Simulation summary

- Mo<sub>2</sub>TaS<sub>5</sub>Se (space group P3m1): rVV10 near-Fermi-level density of states (DOS, window half-width ≈ 0.2 eV) 0.292 states/eV per atom
- Rb<sub>2</sub>HSeI (space group P2<sub>1</sub>/m): DFT-r2SCAN softest optical mode frequency at q = 0 (negative if unstable) 27.28 cm-1, average high-frequency dielectric constant 2.738, long-wavelength refractive index n<sub>∞</sub> averaged over polarisation directions 1.655